DFT results

Within transition-state theory on optB88-vdW//r2SCAN+rVV10, H2 adsorbed on amorphous WO3 slab with a surface OH density of 4.1 per nm², modeling the native oxide on tungsten (1.46 nm² surface unit cell, gas-phase pressure of 10 Pa) (remark: not checked against measurements; one patch of a glass that a learned potential made) is found to have a log10 of the equilibrium fractional coverage by the intact molecule, ignoring reactions (250 °C) of -7.9.

[Pt(OH)3(H2O)]⁻(aq) (square-planar configuration, multiplicity 1) was studied in ωB97M-V/SMD//B3LYP-D4 with no outer waters, where its HOMO energy equals -8.233 eV, its LUMO energy (may be a diffuse state) equals 0.882 eV, its continuum solvation energy equals -353.9 kJ/mol and its dipole moment (about the center of mass) equals 8.00 D.

Within r2SCAN meta-GGA, an O atom (neighbours Ga at 1.81 Å (which has 3 O), Zn at 1.98 Å (4 O), In at 2.12 Å (5 O); 2.85 Å from the defect) at an O vacancy (charge +1; the missing O was bonded to 1 In, 1 Ga and 2 Zn; nearest metals Ga at 1.9 Å, In at 2.2 Å, Zn at 2.4 Å, Zn at 2.6 Å and Ga at 3.4 Å) in a-InGaZnO4 obtained at a quenching rate of 270 K ps⁻¹ (remark: a learned potential made the glass; this form is never the stable one in HSE06) is found to have a net s spin on the atom (in its PAW sphere) of 0.005 electrons and a net p spin on the atom (in its PAW sphere) of 0.051 electrons.

the reaction Al(hfac)* → Al* + hfac* on Ir(111) (hfac: hexafluoroacetylacetonate) was studied in harmonic transition-state theory on r2SCAN+rVV10//rev-vdW-DF2 (remark: the same calculation in rev-vdW-DF2 missed its lab check on barriers), where its log10 of the forward rate constant in s⁻¹ (200 °C) equals -4.7, its log10 of the forward rate constant in s⁻¹ (300 °C) equals -1.7, its log10 of the forward rate constant in s⁻¹ (400 °C) equals 0.5 and its log10 of the backward rate constant in s⁻¹ (300 °C, per site at unit coverages) equals 9.6.

the product complex for the gas-phase protonolysis reaction RhCl(PF3)2 + HI → RhI(PF3)2 + HCl (calculated as a singlet) was studied in ωB97M-V//ωB97X-D3(BJ) (remark: not checked against measurements), where its enthalpy at 298 K relative to the separated reactants equals -103.6 kJ/mol.

Within HSE06 at r2SCAN's lattice, the point defect Be_{Hf} in m-hafnia (charge -2, C1 symmetry, local vibrational mode: the 2nd highest of 2) (remark: its lab check passed, but had no case like this; may lie within the host's longitudinal optical band) is found to have a harmonic wavenumber of 879 cm-1.

Dissolved Zn in TiSi2 in Fddd (rich limits set by the pure elements or spontaneous vacancies, ignoring other compounds) was studied in PBEsol on r2SCAN geometries (remark: not checked against measurements), where its equilibrium activation energy of diffusion as an interstitial, from its most stable site (Ti-rich) equals 3.08 eV and its equilibrium activation energy of diffusion as an interstitial, from its most stable site (Si-rich) equals 2.07 eV.

Within r2SCAN+rVV10//rev-vdW-DF2, CH3C(O)CHCHCHCH(ads) → CH3C(O)CHCHCHC(ads) + H(ads) on the Ru(0001) surface (remark: not checked against measurements) is found to have a reaction energy (each species adsorbed separately) of -0.38 eV.